Computed values

| Formula | System | Method | Remark | Result |
|---|---|---|---|---|
| freestanding (101)-oriented tetragonal HfO₂ (P42/nmc) thin film with a thickness of 6 cation layers | orientation referred to a 3.6 Å × 3.6 Å × 5.2 Å cell, uncovered faces, each 45 Å² cell containing 2 Gd in place of central-layer Hf plus 1 O vacancy | one-shot HSE06 on r2SCAN+rVV10 orbitals and geometries | not checked against measurements; the doped film is only metastable | energy of solution of bixbyite Gd₂O₃ with formation of monoclinic HfO₂ -0.250 eV per Gd |
| a free-standing (001) film of 6 cation layers cut from polar orthorhombic (Pca21) Hf0.5Zr0.5O2 | polar axis c, Hf and Zr in alternate planes, 1×2 cell, with 2 × (OH⁻ added on the positive face and H⁺ added on the negative face), doped with 2 Gd for Hf and 1 O vacancy per 53 Å² cell, dopants in the outermost cation layer at the polarization's positive face | PBEsol on r2SCAN+rVV10 geometries | not checked against measurements; includes a lasting rearrangement of the host | energy of solution of bixbyite Gd₂O₃ with formation of monoclinic HfO₂ -0.354 eV per Gd |
| a free-standing (100) film of 6 cation layers cut from polar orthorhombic (Pca21) ZrO2 | polar axis c, 1×2 cell, bare, doped with 2 Gd for Zr and 1 O vacancy per 51 Å² cell, dopants in the outermost cation layer | PBEsol on r2SCAN+rVV10 geometries | not checked against measurements; the doped film is only metastable | energy of solution of bixbyite Gd₂O₃ with formation of monoclinic ZrO₂ 0.091 eV per Gd; dopant-induced shift in the vacuum-level step ΔE_vac (dopant side minus far side) -0.75 eV |